Computed values

The (010) surface of WGeSi (Cmcm) (16.1 Å film) was studied in PW91 (remark: doubtful: it includes the strain energy of another functional's geometry), where its surface energy equals 1.8 J/m2.
Within DFT (LDA), the Ni2GeSi (010) surface (Pmc21, orthorhombic) (11.5 Å film) (remark: doubtful: it includes the strain energy of another functional's geometry) is found to have a surface energy of 2.4 J/m2.
the PbSi5 (11-20) surface (P3m1, trigonal) (8.0 Å film) was studied in DFT-PBEsol, where its surface energy equals 1.1 J/m2.
the ZrCoBi (110) surface (F-43m, cubic) (6.6 Å film) was studied in SCAN (remark: doubtful: it includes the strain energy of another functional's geometry), where its surface energy equals 1.7 J/m2.